- Cs2MgH4 (I4/mmm), -1.6% uniaxial strain along [100]: DD-RSH-CAM calculated band gap 5.15 eV
- zinc silicon nitride (R-3m): DFT-HSE06 calculated band gap 3.71 eV
- D019 Fe3Ga, (10-10) biaxial strain, ε∥ = +1.6%, ε⊥ = 0: MS-B86bl calculated band gap 0.00 eV
- In5Br3I2 (C2/m): sX-LDA calculated band gap 1.27 eV
- ordered InSe2.5S0.5 (P1), uniaxially strained by +2% along [001]: DD-r2SCANH calculated band gap 1.59 eV
- V2In (I4/mmm): r2SCAN+rVV10 calculated band gap 0.00 eV
- NiTaP2 (P63/mmc): DFT-HSE06 calculated band gap 0.00 eV
- AgCdNaO4Si (I-4): GW (G0W0 from r2SCAN) calculated band gap 2.74 eV
- AuGe2LaPd (I-4m2): r2SCAN-L calculated band gap 0.00 eV
- AlB4Ta (P6/mmm): DFT-HSE06 calculated band gap 0.00 eV
- AlAsB2P2 (Imm2): N12 calculated band gap 0.30 eV
- tetragonal silver indium diselenide, uniaxially strained by -4.5% along [110]: HSE03 calculated band gap 0.79 eV; vs measured: unstrained AgInSe2 (chalcopyrite, I-42d): band gap 1.2 eV (298 K)